According to LDA on r2SCAN+rVV10 geometries, an unsupported (111) nanosheet comprising 5 cationic layers of orthorhombic Pca21-ZrO2 (c is the polar axis, O adatoms bound as peroxide, 4 per 46 Å² on each surface) (remark: not checked against measurements; includes the effect of the field from its faces' net charge) has a surface excess energy per unit area relative to the parent crystal and gaseous O2 at 0 K, averaged over both sides of 1.563 J m-2, a formation energy relative to monoclinic P21/c bulk and gas-phase O2 at 0 K of 486.5 meV per cation and an adsorption energy per O atom as peroxide, relative to the bare film and O2 (negative if favorable) of 0.021 eV.